[rev-vdW-DF2] rhombohedral SnSb2Te4 (R-3m), 2D slab, 1 ML: cleaving energy = 0.36 J m-2
[r²SCAN] B27 TiSi, neutral Si vacancy (V_Si), Si-rich environment, 32 atoms per supercell: defect formation energy = 2.89 eV
[PBE] antifluorite Li2O: lattice parameter along the a axis = 4.627 angstrom, crystallographic density D_x = 2.004 g/cm³, mean nearest-neighbour distance = 2.003 angstrom, minimum atomic pair distance r_min = 2.003 angstrom [experiment: a = 4.62 Å (fluorite, X-ray diffraction), density = 2 g/cm³ (293 K)]
[PET-MAD-S 1.6 (machine-learned potential)] orthorhombic perovskite SrZrO3(100) surface (Pnma), thickness t = 8.7 Å: surface energy σ = 1.38 J m-2